r²SCAN+rVV10 predicts that LaPdBi₂ (P4/nmm) has an absorption of a small sphere in water (400 to 700 nm) of 19 μm²/μm³ and an absorption of a small sphere in water (700 to 1350 nm) of 7.5 μm²/μm³. r²SCAN gives CaPt₃Ga₂ (P6/mmm) an absorption of a small sphere in water (400 to 700 nm) of 22 μm²/μm³ and an absorption of a small sphere in water (700 to 1350 nm) of 4.1 μm²/μm³. r²SCAN+rVV10 predicts that CH₅S (Cc) has an absorption of a small sphere in water (400 to 700 nm) of 33 μm²/μm³ and an absorption of a small sphere in water (700 to 1350 nm) of 0.48 μm²/μm³. r²SCAN gives Ag₃Au₄Sn₂ (P1̄) an absorption of a small sphere in water (400 to 700 nm) of 15 μm²/μm³ and an absorption of a small sphere in water (700 to 1350 nm) of 2.7 μm²/μm³.